{"formula": "ordered Cs0.5Na2.5H2F", "sg": "Cmmm", "xc": "DFT-PBEsol", "formation energy [eV/atom]": -0.92}
{"formula": "silver gold oxide Ag3Au3O4", "sg": "R-3m", "xc": "DFT-PBEsol", "density of states within about 0.2 eV of the Fermi level [states/eV per atom]": 0.692}
{"formula": "Fe3Zn", "sg": "R-3m", "xc": "DFT-r2SCAN", "lattice constant a [Å]": 5.150, "lattice constant c [Å]": 6.309, "density [g/cm³]": 8.006, "mean distance to the nearest neighbour [Å]": 2.575, "mean distance from Zn to its 12 nearest neighbours [Å]": 2.575}
{"formula": "SnSTe", "sg": "I212121", "case": "uniaxial [100] strain of -2%", "xc": "DFT-PBEsol", "volume [Å³/atom]": 32.6}
{"formula": "Zn5Hg2S5Te2", "sg": "R3m", "xc": "PET-OMat-S (machine-learned potential)", "elastic constant C44 [GPa]": 19.91, "Poisson's ratio (Hill average)": 0.314, "longitudinal speed of sound in a polycrystal [km/s]": 3.865, "transverse speed of sound in a polycrystal [km/s]": 2.013, "elastic Debye temperature [K]": 230.3}
{"formula": "Cu2BeGeTe4", "sg": "I-42m", "case": "at the lattice parameters of BeCu2SiTe4", "xc": "DFT-r2SCAN", "mean distance to the nearest neighbour [Å]": 2.500, "mean distance from the Ge site to its 4 nearest neighbours [Å]": 2.640}
{"formula": "BaAuSn intermetallic", "sg": "P63/mmc", "xc": "MACE-MPA-0 (machine-learned potential)", "bulk modulus [GPa]": 33}
{"formula": "iron scandium fluoride FeScF6", "sg": "R-3", "xc": "DFT-HSE06", "remark": "doubtful", "net magnetic moment [μB/atom]": 0.62}
{"formula": "MgInCu3Ag", "sg": "R3m", "xc": "DFT-HSE06", "formation energy [eV/atom]": -0.09}
{"formula": "D022 Pt3Ta", "sg": "I4/mmm", "xc": "rSCAN", "density of states within about 0.2 eV of the Fermi level [states/eV per atom]": 0.356, "mean Fermi velocity [10⁵ m/s]": 5.651}
{"formula": "ordered AlAs0.4P0.6", "sg": "R3m", "xc": "SG4", "mean electron effective mass [m_e]": 0.31}
{"formula": "SrLa2Hg3", "sg": "P4/mmm", "case": "+4.5% shear strain between [100] and [001]", "xc": "DFT-HSE06", "computed band gap [eV]": 0.00}
{"formula": "iron disilicide", "sg": "I4/mcm", "xc": "DFT-HSE06", "remark": "not the ground state", "lowest optical phonon at the zone centre (negative if imaginary) [cm⁻¹]": 226.0}
{"formula": "Ti2Ni3 intermetallic", "sg": "C2/m", "xc": "MACE-MPA-0 (machine-learned potential)", "remark": "without LO-TO splitting", "highest zone-center phonon frequency [cm-1]": 236}
{"formula": "BiBaPO6", "sg": "P312", "xc": "DFT-PBEsol", "elastic constant C33 [GPa]": 122.0, "elastic constant C44 [GPa]": 35.08, "Poisson's ratio (Hill average)": 0.320, "longitudinal speed of sound in a polycrystal [km/s]": 5.078, "transverse speed of sound in a polycrystal [km/s]": 2.611, "elastic Debye temperature [K]": 356.9}
{"formula": "Pb4CGe3", "sg": "P-4m2", "xc": "DFT-PBEsol", "lowest optical phonon at the zone centre (negative if imaginary) [cm⁻¹]": 23.33}
{"formula": "ordered ZrTe0.5Se0.5", "sg": "Imma", "xc": "DFT-r2SCAN", "density [g/cm³]": 6.443, "mean distance to the nearest neighbour [Å]": 2.810, "lattice constant a [Å]": 5.213, "lattice constant b [Å]": 5.246, "lattice constant c [Å]": 14.66, "mean distance from Se to its 6 nearest neighbours [Å]": 2.936}
{"formula": "TiMoSi4C6", "sg": "Pmm2", "xc": "TPSS", "density of states within about 0.4 eV of the Fermi level [states/eV per atom]": 0.235}
{"formula": "ordered W0.8Mo0.2C", "sg": "P-6m2", "xc": "r²SCAN+SOC", "density of states within about 0.2 eV of the Fermi level [states/eV per atom]": 0.146}
{"formula": "barium zinc hydride Ba2ZnH6", "sg": "P-3m1", "xc": "TM", "volume [Å³/atom]": 13.0}
{"formula": "Ruddlesden-Popper Ba2SnO4", "sg": "I4/mmm", "xc": "evGW@r²SCAN", "computed smallest direct gap [eV]": 5.505}
{"formula": "gallium selenide Ga2Se5", "sg": "C2/m", "xc": "r²SCAN+D3(BJ)", "volume [Å³/atom]": 24.9}
{"formula": "ZrNb2Si2C5", "sg": "R3m", "xc": "DFT-HSE06", "formation energy [eV/atom]": 0.04}
{"formula": "beta-vanadium pentoxide", "sg": "P21/m", "case": "(001)-plane biaxial strain: -2.4%", "xc": "rVV10", "lowest optical phonon at the zone centre (negative if imaginary) [cm⁻¹]": 87.79}